First-principles data

* SiN2 in Pa-3, W substituting for Si, 1 in 16: AM05 net spin magnetic moment per cell 1.998 Bohr magnetons, largest local magnetic moment (spin contribution) 1.456 Bohr magnetons
* ullmannite-type IrSbSe in P213, Fe substituting for Ir, 1 in 8: DFT-PBEsol net spin magnetic moment per cell 1 Bohr magnetons, largest local magnetic moment (spin contribution) 1.071 Bohr magnetons
* triclinic MnLiPO5 in P-1, Ge_P, on 1 of 4 sublattice sites: r2SCAN+rVV10 net spin magnetic moment per cell 1 Bohr magnetons, largest local magnetic moment (spin contribution) 2.442 Bohr magnetons
* monoclinic Zn2Cd4S5Te in Cm, neutral Vac_Cd (site 1 of 4), 24-atom simulation cell: r2SCAN+D3(BJ)-ATM (remark: doubtful: the moment doesn't fit the electron count, so bands are partly filled on this k-mesh) net spin magnetic moment per cell 1 Bohr magnetons, largest local magnetic moment (spin contribution) 0.217 Bohr magnetons
* tetragonal Mg2SrN2 in P4mm, Cu_Mg, 12.5% Cu doping: DFT (r2SCAN) net spin magnetic moment per cell 1 Bohr magnetons, largest local magnetic moment (spin contribution) 0.299 Bohr magnetons
* triclinic VLi3OF5 in P1, Sc_V, on 1 of 4 sublattice sites: DFT-PBEsol net spin magnetic moment per cell 2 Bohr magnetons, largest local magnetic moment (spin contribution) 0.543 Bohr magnetons
* ζ-niobium pentoxide, Pb_Nb, on 1 of 8 sublattice sites: DFT (LDA) net spin magnetic moment per cell 0.998 Bohr magnetons, largest local magnetic moment (spin contribution) 0.397 Bohr magnetons
* monoclinic Al4Ga3BN8 in Cm, neutral Vac_N (site 2 of 6), 48-atom simulation cell: DFT-PBEsol net spin magnetic moment per cell 1 Bohr magnetons, largest local magnetic moment (spin contribution) 0.067 Bohr magnetons
* rhombohedral NbBiBa2O6 in R3, neutral Nb_i, 30-atom simulation cell: SCAN+rVV10 (remark: doubtful) net spin magnetic moment per cell 0.125 Bohr magnetons, largest local magnetic moment (spin contribution) 0.047 Bohr magnetons
* alpha-lead dioxide in Pbcn, Fe_Pb, 25% Fe doping: DFT (LDA) (remark: doubtful: the run may have ended in a false, metastable or unconverged electronic or spin state) net spin magnetic moment per cell 0.000 Bohr magnetons, largest local magnetic moment (spin contribution) 0.000 Bohr magnetons
* Ba3SiO5 in I4/mcm, Ir substituting for Si, 1 in 4: DFT (LDA) net spin magnetic moment per cell 1.003 Bohr magnetons, largest local magnetic moment (spin contribution) 0.505 Bohr magnetons
* orthorhombic dicalcium aluminate in Ima2, Re_Al (4-fold site), on 1 of 8 sublattice sites: r2SCAN+rVV10 net spin magnetic moment per cell 2 Bohr magnetons, largest local magnetic moment (spin contribution) 0.898 Bohr magnetons
* cubic InMgCl3 in Pm-3m, neutral Cl_In, 40-atom simulation cell: TASK (remark: doubtful: the cell's symmetry or starting geometry may have kept it from a lower structure) net spin magnetic moment per cell 2 Bohr magnetons, largest local magnetic moment (spin contribution) 0.568 Bohr magnetons
* trigonal CoRu5Mo in P3m1, W_Mo (next to 3 Co, 6 Mo and 3 Ru), 16.7% W doping: DFT-PBEsol (remark: doubtful) net spin magnetic moment per cell 2.423 Bohr magnetons
* tetragonal InScN2 in P4mm, neutral Vac_In (site 1 of 3), 48-atom simulation cell: r2SCAN+rVV10 (remark: doubtful: the moment doesn't fit the electron count, so bands are partly filled on this k-mesh) net spin magnetic moment per cell 2.065 Bohr magnetons, largest local magnetic moment (spin contribution) 0.215 Bohr magnetons
* monoclinic AuNaSe2 in P2_1/c, neutral Vac_Au, 32-atom simulation cell: DFT (r2SCAN) net spin magnetic moment per cell 1 Bohr magnetons, largest local magnetic moment (spin contribution) 0.202 Bohr magnetons
* tetragonal Na2K2SeTe in P4mm, As_Te, on 1 of 8 sublattice sites: DFT (r2SCAN) net spin magnetic moment per cell 1 Bohr magnetons
* BiSb2GaSe6, Cd_Ga in a sheet, on 1 of 4 sublattice sites: DFT-PBEsol (remark: doubtful) net spin magnetic moment per cell 0.355 Bohr magnetons, largest local magnetic moment (spin contribution) 0.033 Bohr magnetons
* NiBF5 in C2/c: vdW-DF-cx net spin magnetic moment per cell 8 Bohr magnetons, largest local magnetic moment (spin contribution) 1.727 Bohr magnetons
* orthorhombic lanthanum scandate in Pnma, P_O (5-fold site), 4.17% P doping: DFT-PBEsol net spin magnetic moment per cell 1 Bohr magnetons, largest local magnetic moment (spin contribution) 0.404 Bohr magnetons
* monoclinic H6AlO4I in C2/c, S_I, on 1 of 4 sublattice sites: SOGGA net spin magnetic moment per cell 1 Bohr magnetons, largest local magnetic moment (spin contribution) 0.508 Bohr magnetons
* TlGaF6 in R-3, neutral Ga vacancy, 32-atom cell: DFT (r2SCAN) net spin magnetic moment per cell 3 Bohr magnetons, largest local magnetic moment (spin contribution) 0.520 Bohr magnetons
* trigonal germanium in P-3m1, Rh_Ge, on 1 of 36 sublattice sites: DFT-PBEsol (remark: doubtful) net spin magnetic moment per cell 0.231 Bohr magnetons, largest local magnetic moment (spin contribution) 0.050 Bohr magnetons
* MgMoO4 in Cmcm, neutral Mg vacancy, 36-atom cell: r2SCAN+rVV10 net spin magnetic moment per cell 2 Bohr magnetons, largest local magnetic moment (spin contribution) 0.522 Bohr magnetons